Computed values

Calculations on HfPdGe (hafnium palladium germanide) (#189) with PBEsol yield a square-wire resistivity ρ (w = 8 nm, T = 300 K) of 152.2 uOhm cm.
Calculations on Zn2AlSiP4 (#121) with PBEsol yield a square-wire resistivity ρ (w = 8 nm, T = 300 K) of 59.9 uOhm cm.
With PBEsol, we obtain for intermetallic CsYHg2Cd2 (#164) a square-wire resistivity ρ (w = 8 nm, T = 300 K) of 68.3 uOhm cm.
With PBEsol, we obtain for LiPdH2 (lithium palladium hydride) (#123) a square-wire resistivity ρ (w = 8 nm, T = 300 K) of 11.8 uOhm cm.
With PBEsol, we obtain for Pd2InSb (palladium indium antimonide) (#187) a square-wire resistivity ρ (w = 8 nm, T = 300 K) of 19.8 uOhm cm.
Calculations on antiperovskite La3AlN (#221) with PBEsol yield a square-wire resistivity ρ (w = 8 nm, T = 300 K) of 46.7 uOhm cm.
With PBEsol, we obtain for Li5MgSi2 (P-4m2) a square-wire resistivity ρ (w = 8 nm, T = 300 K) of 33.5 uOhm cm.
Calculations on intermetallic NiAgSn2 (#164) with PBEsol yield a square-wire resistivity ρ (w = 8 nm, T = 300 K) of 17.2 uOhm cm.
Calculations on epsilon-TiH2 (I4/mmm) with PBEsol yield a square-wire resistivity ρ (w = 8 nm, T = 300 K) of 37.5 uOhm cm.
Calculations on Ni2Al2Ge (nickel aluminum germanide) (#164) with PBEsol yield a square-wire resistivity ρ (w = 8 nm, T = 300 K) of 17.4 uOhm cm.
Calculations on Y3ZnCl3 (Pm-3m) with PBEsol yield a square-wire resistivity ρ (w = 8 nm, T = 300 K) of 126.8 uOhm cm.
Calculations on Sc2MgRu (P4/mmm) with PBEsol yield a square-wire resistivity ρ (w = 8 nm, T = 300 K) of 16.2 uOhm cm.
Calculations on intermetallic Os2Au3GaAl2 (#123) with PBEsol yield a square-wire resistivity ρ (w = 8 nm, T = 300 K) of 16.6 uOhm cm.
Calculations on NiAlSi (nickel aluminum silicide) (#216) with PBEsol yield a square-wire resistivity ρ (w = 8 nm, T = 300 K) of 14.8 uOhm cm.
Calculations on ZrCuSiAs (P4/nmm) with PBEsol yield a square-wire resistivity ρ (w = 8 nm, T = 300 K) of 49.8 uOhm cm.
With PBEsol, we obtain for CaNi2Si (calcium nickel silicide) (#194) a square-wire resistivity ρ (w = 8 nm, T = 300 K) of 14.4 uOhm cm.
Calculations on intermetallic TcRh2 (#194) with PBEsol yield a square-wire resistivity ρ (w = 8 nm, T = 300 K) of 11.5 uOhm cm.
Calculations on YCo2Si2 (yttrium cobalt silicide) (#139) with PBEsol yield a square-wire resistivity ρ (w = 8 nm, T = 300 K) of 19.3 uOhm cm.
With PBEsol, we obtain for AcB6 (actinium boride) (#221) a square-wire resistivity ρ (w = 8 nm, T = 300 K) of 26.9 uOhm cm.
With PBEsol, we obtain for ordered PdHg0.5Zn0.5 (#139) a square-wire resistivity ρ (w = 8 nm, T = 300 K) of 12.1 uOhm cm.
Calculations on Ba4AlGe3 (Pmm2) with PBEsol yield a square-wire resistivity ρ (w = 8 nm, T = 300 K) of 87.3 uOhm cm.
Calculations on ZrRu2Si2 (zirconium ruthenium silicide) (#139) with PBEsol yield a square-wire resistivity ρ (w = 8 nm, T = 300 K) of 25.0 uOhm cm.
With PBEsol, we obtain for Y3InO (Pm-3m) a square-wire resistivity ρ (w = 8 nm, T = 300 K) of 36.4 uOhm cm.
With PBEsol, we obtain for hafnium silicon telluride (#129) a square-wire resistivity ρ (w = 8 nm, T = 300 K) of 38.0 uOhm cm.